DFT results

When the hop of a single V impurity into an adjacent Cu vacancy in cubic Cu (copper) (space group Fm3̄m) (migration path of 2.53 Å, initial-to-final site vector (0, 0.5, 0.5) in crystal coordinates) is calculated with r²SCAN (remark: not checked against measurements; sensitive to the k-points; not relaxed in its magnetic state), the energy barrier is 0.52 eV.
When the Re solute–vacancy exchange jump into a neighboring Ru site of hexagonal Ru (ruthenium) (space group P6₃/mmc) (migration path of 2.7 Å, initial-to-final site vector (1, 1, 0) in crystal coordinates) is calculated with GGA-PBEsol (remark: not checked against measurements), the energy barrier is 2.59 eV.
When the exchange of a host Al atom with a neighboring Al vacancy in cubic Al₂Y (space group Fd3̄m) (migration path of 2.78 Å, initial-to-final site vector (0, -0.25, 0.25) in crystal coordinates) is calculated with r²SCAN (remark: not checked against measurements), the energy barrier is 0.93 eV.
We ran GGA-PBEsol on the jump of one solute Co atom into a neighboring Ta vacancy in Ta (space group Im-3m) (2.86 Å jump with fractional vector 0.5, 0.5, 0.5) (remark: not checked against measurements) and found that its energy barrier is 1.09 eV.